We ran LDA on r2SCAN+rVV10 geometries on a slab model of the tetragonal Hf0.5Zr0.5O2 (101) surface (P42/nmc, free-standing, 6 cation layers) (indexed on a 3.6 × 3.6 × 5.2 Å cell, Hf and Zr in alternate planes, with 2 H2O taken up on each face, doped with 2 Y for Hf and 1 O vacancy per 45 Å² cell, dopants in the outermost cation layer at the face with the higher vacuum level before doping) (remark: not checked against measurements) and found that its dissolution energy of bixbyite Y2O3 with displaced host cations forming monoclinic HfO2 is -0.619 eV per Y.
We ran LDA on r2SCAN+rVV10 geometries on a slab model of the monoclinic HfO2 (-111) surface (P21/c, free-standing, 6 cation layers) (2 H2O per face per 44 Å² cell, with 2 Y substituting Hf and 1 O vacancy in the same cell, dopants in cation layer 2) (remark: not checked against measurements) and found that its dissolution energy of bixbyite Y2O3 with displaced host cations forming monoclinic HfO2 is 0.498 eV per Y.